Computed values

compound & space group & method & result \\
\hline
Y3Si5 & No. 190 & r²SCAN & volumetric mass density 4.21 g/cm3; ΔE vs. competing phases -4 meV per atom; cohesion energy 5.19 eV/atom; density of states at the Fermi level 0.29 per eV per atom \\
Cu2InAlSe2S2 & No. 1 & r²SCAN & volumetric mass density 4.78 g/cm3; ΔE vs. competing phases 42 meV per atom; cohesion energy 3.82 eV/atom \\
HoFe2Ge2 & No. 139 & r²SCAN & volumetric mass density 8.49 g/cm3; ΔE vs. competing phases -32 meV per atom; density of states at the Fermi level 0.31 per eV per atom \\
Y5Co5Ga & No. 63 & r2SCAN+rVV10 & volumetric mass density 6.24 g/cm3; ΔE vs. competing phases 52 meV per atom; cohesion energy 4.71 eV/atom; density of states at the Fermi level 0.60 per eV per atom \\